At the r²SCAN+rVV10 level, HgCdSe2 (mercury cadmium selenide) (I-42d, No. 122) shows a volumetric mass density of 6.81 g/cm^3, an energy relative to the most stable decomposition products of 17 meV atom⁻¹ and a cohesive energy of 2.34 eV atom⁻¹.

According to r2SCAN meta-GGA, HfCuGe2 (P4/nmm) has a volumetric mass density of 9.99 g/cm^3, an energy relative to the most stable decomposition products of -3 meV atom⁻¹ and a density of states at the Fermi level of 0.38 per eV per atom.

At the r²SCAN+rVV10 level, Rb2Te2 (P2/m) shows a volumetric mass density of 4.57 g/cm^3, an energy relative to the most stable decomposition products of 12 meV atom⁻¹ and a cohesive energy of 2.69 eV atom⁻¹.

At the r²SCAN+rVV10 level, VWSe2Cl2 (P3m1, No. 156) shows a volumetric mass density of 6.19 g/cm^3, an energy relative to the most stable decomposition products of 24 meV atom⁻¹ and a cohesive energy of 4.73 eV atom⁻¹.

According to r²SCAN+rVV10, NaLi2Sb (sodium lithium antimonide) (Fm-3m, No. 225) has a volumetric mass density of 3.38 g/cm^3, an energy relative to the most stable decomposition products of -15 meV atom⁻¹ and a cohesive energy of 2.49 eV atom⁻¹.

According to r²SCAN+rVV10, alpha-uranyl oxide (P-3m1, No. 164) has a volumetric mass density of 9.37 g/cm^3, an energy relative to the most stable decomposition products of 39 meV atom⁻¹ and a cohesive energy of 6.84 eV atom⁻¹. Measurements on it find a density of 8.34 g/cm³ (α, hexagonal, X-ray).

At the r2SCAN meta-GGA level, FeZnAs (iron zinc arsenide) (P4/nmm, No. 129) shows a volumetric mass density of 7.21 g/cm^3, a cohesive energy of 3.11 eV atom⁻¹ and a density of states at the Fermi level of 0.188 per eV per atom.

At the r2SCAN meta-GGA level, TiTa3Se2 (titanium tantalum selenide) (P4mm, No. 99) shows a volumetric mass density of 10.77 g/cm^3, an energy relative to the most stable decomposition products of 2 meV atom⁻¹, a cohesive energy of 6.31 eV atom⁻¹ and a density of states at the Fermi level of 0.37 per eV per atom.

At the r²SCAN+rVV10 level, LiOsO4 (lithium osmium oxide) (C2/m, No. 12) shows a volumetric mass density of 6.85 g/cm^3, an energy relative to the most stable decomposition products of 53 meV atom⁻¹ and a cohesive energy of 4.95 eV atom⁻¹.

At the GGA-PBE level, intermetallic Ca3Lu4Pt3 (P6_3mc, No. 186) shows a volumetric mass density of 8.71 g/cm^3, an energy relative to the most stable decomposition products of 61 meV atom⁻¹, a cohesive energy of 4.67 eV atom⁻¹ and a density of states at the Fermi level of 0.85 per eV per atom.

According to r2SCAN meta-GGA, double perovskite La2NiRuO6 has a volumetric mass density of 7.20 g/cm^3 and a cohesive energy of 6.08 eV atom⁻¹.

According to r²SCAN+rVV10, Cs3Sc2Cl9 (cesium scandium chloride) (R3m, No. 160) has a volumetric mass density of 3.25 g/cm^3, an energy relative to the most stable decomposition products of -43 meV atom⁻¹ and a cohesive energy of 4.16 eV atom⁻¹.

At the r²SCAN+U level, KNiF4 (potassium nickel fluoride) (Cmcm, No. 63) shows a volumetric mass density of 3.42 g/cm^3.

At the r²SCAN+rVV10 level, CuC4N3 (R-3c, No. 167) shows a volumetric mass density of 2.89 g/cm^3, an energy relative to the most stable decomposition products of 570 meV atom⁻¹ and a cohesive energy of 5.62 eV atom⁻¹.

At the r2SCAN meta-GGA level, ferrous sulfide (P4_2/mmc, No. 131) shows a volumetric mass density of 4.04 g/cm^3 and a cohesive energy of 4.28 eV atom⁻¹. In experiments on FeS (phase not stated), the density is 4.77 g/cm³ and the cohesive energy is 792 kJ/mol, or 4.1 eV per atom (heats of formation).

According to r2SCAN meta-GGA, intermetallic K6Tl2Pb7 (P1, No. 1) has a volumetric mass density of 5.31 g/cm^3, an energy relative to the most stable decomposition products of 31 meV atom⁻¹ and a cohesive energy of 2.20 eV atom⁻¹.

At the r²SCAN+D4 level, IrTeCl (Pmmn, No. 59) shows a volumetric mass density of 8.32 g/cm^3 and a density of states at the Fermi level of 0.055 per eV per atom.

According to r²SCAN+rVV10, Cs2CuVS4 (cesium copper vanadium sulfide) (Fddd, No. 70) has a volumetric mass density of 3.69 g/cm^3, an energy relative to the most stable decomposition products of -23 meV atom⁻¹ and a cohesive energy of 4.12 eV atom⁻¹.

At the GGA-PBE level, BaPBr (Cmcm, No. 63) shows a volumetric mass density of 4.36 g/cm^3, an energy relative to the most stable decomposition products of 157 meV atom⁻¹, a cohesive energy of 3.65 eV atom⁻¹ and a density of states at the Fermi level of 0.37 per eV per atom.

At the r2SCAN meta-GGA level, Nb2CoB2 (niobium cobalt boride) (P4/mbm, No. 127) shows a volumetric mass density of 7.81 g/cm^3, an energy relative to the most stable decomposition products of 17 meV atom⁻¹, a cohesive energy of 6.66 eV atom⁻¹ and a density of states at the Fermi level of 0.31 per eV per atom.

At the r2SCAN meta-GGA level, intermetallic Li4Sn5Bi3 (R3m, No. 160) shows a volumetric mass density of 6.31 g/cm^3, a cohesive energy of 2.68 eV atom⁻¹ and a density of states at the Fermi level of 0.14 per eV per atom.

At the r²SCAN+rVV10 level, SrHfP2 (strontium hafnium phosphide) (R-3m, No. 166) shows a volumetric mass density of 6.05 g/cm^3, a cohesive energy of 5.34 eV atom⁻¹ and a density of states at the Fermi level of 0.098 per eV per atom.

At the GGA-PBE level, Li13Al2Si2 (lithium aluminum silicide) (R-3m, No. 166) shows a volumetric mass density of 1.23 g/cm^3, an energy relative to the most stable decomposition products of 18 meV atom⁻¹, a cohesive energy of 2.35 eV atom⁻¹ and a density of states at the Fermi level of 0.25 per eV per atom.

According to r²SCAN+U, MnTi2O4 (manganese titanium oxide) (Cmcm, No. 63) has a volumetric mass density of 4.88 g/cm^3 and an energy relative to the most stable decomposition products of 31 meV atom⁻¹. In experiments on MnTi2O4 (spinel, Fd-3m), the density is 4.37 g/cm³ (pycnometry).

According to r2SCAN meta-GGA, Ba2V3F12 (barium vanadium fluoride) (R3, No. 146) has a volumetric mass density of 4.10 g/cm^3 and a cohesive energy of 5.23 eV atom⁻¹.

According to r2SCAN meta-GGA, Li3Sr3Ni4N4 (Immm) has a volumetric mass density of 4.08 g/cm^3, an energy relative to the most stable decomposition products of -34 meV atom⁻¹, a cohesive energy of 3.99 eV atom⁻¹ and a density of states at the Fermi level of 0.42 per eV per atom.

According to r2SCAN meta-GGA, CoTh2N3 (Immm) has a volumetric mass density of 11.10 g/cm^3, an energy relative to the most stable decomposition products of -2 meV atom⁻¹, a cohesive energy of 6.60 eV atom⁻¹ and a density of states at the Fermi level of 0.20 per eV per atom.

According to GGA-PBE, ZrMnGe (zirconium manganese germanide) (P-62m, No. 189) has a volumetric mass density of 7.24 g/cm^3, an energy relative to the most stable decomposition products of 9 meV atom⁻¹, a cohesive energy of 5.19 eV atom⁻¹ and a density of states at the Fermi level of 0.55 per eV per atom.

At the GGA-PBEsol level, intermetallic Mn2CrGa (Fm-3m, No. 225) shows a volumetric mass density of 8.47 g/cm^3 and a density of states at the Fermi level of 0.78 per eV per atom.

At the r2SCAN meta-GGA level, potassium tetrafluoroargentate(II) (I4/mmm, No. 139) shows a volumetric mass density of 3.56 g/cm^3, an energy relative to the most stable decomposition products of 196 meV atom⁻¹, a cohesive energy of 3.27 eV atom⁻¹ and a density of states at the Fermi level of 0.41 per eV per atom.

At the r2SCAN meta-GGA level, Hf2MoRe3 (R-3m) shows a volumetric mass density of 16.18 g/cm^3, a cohesive energy of 7.18 eV atom⁻¹ and a density of states at the Fermi level of 0.886 per eV per atom.

At the GGA-PBE level, Li3RuO4 (lithium ruthenium oxide) (P2/c, No. 13) shows a volumetric mass density of 4.20 g/cm^3 and a cohesive energy of 4.63 eV atom⁻¹.